## TiZnIn in P63/mmc
r²SCAN results
single-crystal elastic constant C11: 180 GPa
single-crystal elastic constant C12: 81.6 GPa
single-crystal elastic constant C13: 43.9 GPa
single-crystal elastic constant C33: 171 GPa
single-crystal elastic constant C44: 65.3 GPa

## ZnCa₂Si₂ in No. 12
r²SCAN results
single-crystal elastic constant C46: -9.8 GPa

## SrLa3Mg4 in Pmmm
r²SCAN results
single-crystal elastic constant C11: 40.1 GPa
single-crystal elastic constant C12: 25.5 GPa
single-crystal elastic constant C13: 25.4 GPa
single-crystal elastic constant C22: 64.3 GPa
single-crystal elastic constant C23: 1.3 GPa
single-crystal elastic constant C33: 64.8 GPa

## MnVSe4 in C2/m
r2SCAN+rVV10 results
single-crystal elastic constant C44: 26.8 GPa
single-crystal elastic constant C55: 19.2 GPa
single-crystal elastic constant C66: 25.7 GPa
single-crystal elastic constant C15: -7.2 GPa
single-crystal elastic constant C25: -6.0 GPa
single-crystal elastic constant C35: -20.0 GPa